Calculations on the (110) surface of MgTe [F-43m] with RPBE yield an adsorption energy of C by RPBE of 5.35 eV.
With RPBE, we obtain for the (010) surface of Pd5Se4 [P21/c] (slab: large) an adsorption energy of C by RPBE of 3.04 eV, an adsorption energy of O by RPBE of 1.80 eV and an adsorption energy of C less that of O by RPBE of 1.241 eV.
Calculations on TaW8 [I4/mmm, tetragonal] with RPBE (remark: +0.62 eV on another face) yield an adsorption energy of C by RPBE of 0.96 eV.
With RPBE, we obtain for BMoNb [Cmcm, orthorhombic] (remark: +1.20 eV and −0.35 eV on other faces) an adsorption energy of C by RPBE of 1.24 eV.
With RPBE, we obtain for CaCu2In(001) [Pmma, orthorhombic] an adsorption energy of C by RPBE of 3.61 eV.
Calculations on PdTh2(211) [I4/mcm, tetragonal] with RPBE yield an adsorption energy of C by RPBE of 0.92 eV, an adsorption energy of CH3 by RPBE of 0.44 eV and an adsorption energy of C less that of CH3 by RPBE of 0.48 eV.
Calculations on rock-salt CHf(100) [Fm-3m, cubic] with RPBE yield an adsorption energy of C by RPBE of 2.61 eV.
Calculations on the (0001) surface of Y2Au2Zn15 [R-3m] with RPBE yield an adsorption energy of C by RPBE of 2.41 eV, an adsorption energy of O by RPBE of -1.03 eV and an adsorption energy of C less that of O by RPBE of 3.44 eV.
Calculations on the (0001) surface of Sc4CoNi2 [R-3m] with RPBE yield an adsorption energy of C by RPBE of 1.78 eV.
With RPBE, we obtain for Ga29Mn6(01-1) [P-1, triclinic] an adsorption energy of C by RPBE of 2.23 eV.
Calculations on SrZn5(101) [Pnma, orthorhombic] with RPBE (remark: relaxed again to a volume 9% larger than its try's) yield an adsorption energy of C by RPBE of 3.45 eV.
Calculations on the (10-10) surface of CePd2Ga3 [P6/mmm] with RPBE yield an adsorption energy of C by RPBE of 2.251 eV, an adsorption energy of CH3 by RPBE of 0.67 eV and an adsorption energy of C less that of CH3 by RPBE of 1.58 eV.
With RPBE, we obtain for the (010) surface of MgHg2Te3 [Cc] (remark: relaxed again to a volume 9% larger than its try's) an adsorption energy of C by RPBE of 5.14 eV.
With RPBE, we obtain for Co5Ga4Mn(11-20) [R-3m, rhombohedral] (slab: large) an adsorption energy of C by RPBE of 1.73 eV.
With RPBE, we obtain for CrW8(2-1-13) [R-3, rhombohedral] an adsorption energy of C by RPBE of 0.70 eV, an adsorption energy of O by RPBE of -1.63 eV and an adsorption energy of C less that of O by RPBE of 2.33 eV.
With RPBE, we obtain for C11b PdZr2(001) an adsorption energy of C by RPBE of 0.877 eV, an adsorption energy of CH3 by RPBE of 0.45 eV and an adsorption energy of C less that of CH3 by RPBE of 0.43 eV.
Calculations on Ag2PrZn3(10-10) [P6/mmm, hexagonal] with RPBE yield an adsorption energy of C by RPBE of 2.53 eV.
Calculations on Mn7Zr6(100) [C2/m, monoclinic] (slab: large) with RPBE yield an adsorption energy of C by RPBE of 0.74 eV, an adsorption energy of O by RPBE of -2.36 eV and an adsorption energy of C less that of O by RPBE of 3.11 eV.
With RPBE, we obtain for Ba5Ga5Sn(0001) [P-6m2, hexagonal] an adsorption energy of C by RPBE of 3.29 eV.
With RPBE, we obtain for Al3In2SnSr5(0001) [P-6m2, hexagonal] an adsorption energy of C by RPBE of 3.70 eV.
With RPBE, we obtain for Cu2MnTe2(100) [F-43m, cubic] an adsorption energy of C by RPBE of 3.81 eV.
Calculations on AlCr4Se8(100) [F-43m, cubic] with RPBE yield an adsorption energy of C by RPBE of 4.29 eV.
Calculations on BCaIr(100) [Cmce, orthorhombic] (slab: large) with RPBE yield an adsorption energy of C by RPBE of 2.64 eV, an adsorption energy of O by RPBE of -0.70 eV and an adsorption energy of C less that of O by RPBE of 3.335 eV.
Calculations on SrZn(101) [Pnma, orthorhombic] with RPBE yield an adsorption energy of C by RPBE of 3.05 eV.
Calculations on the (0001) surface of LiPrP [P63/mmc] with RPBE yield an adsorption energy of C by RPBE of 1.53 eV.
Calculations on GePtSc(101) [Pnma, orthorhombic] with RPBE yield an adsorption energy of C by RPBE of 2.57 eV.
With RPBE, we obtain for AgAlZn2(10-14) [R-3m, rhombohedral] (remark: relaxed again to a volume 8% larger than its try's) an adsorption energy of C by RPBE of 2.87 eV.
With RPBE, we obtain for B2Ir3Y(11-21) [P6/mmm, hexagonal] (slab: large) an adsorption energy of C by RPBE of 1.76 eV, an adsorption energy of O by RPBE of -1.09 eV and an adsorption energy of C less that of O by RPBE of 2.852 eV.
Calculations on Al12La2Pt7 [P-6, hexagonal] with RPBE (remark: +2.90 eV on another face) yield an adsorption energy of C by RPBE of 2.058 eV.
With RPBE, we obtain for the (001) surface of LiZn2Ga [Pmmn] (remark: relaxed again to a volume 10% larger than its try's) an adsorption energy of C by RPBE of 3.94 eV.
With RPBE, we obtain for the (310) surface of Mn5Ga [C2/m] (slab: large) (remark: relaxed again to a volume 11% smaller than its try's) an adsorption energy of C by RPBE of 0.89 eV.
Calculations on CaPdSn2(010) [Cmcm, orthorhombic] with RPBE yield an adsorption energy of C by RPBE of 4.045 eV, an adsorption energy of CH3 by RPBE of 0.95 eV and an adsorption energy of C less that of CH3 by RPBE of 3.09 eV.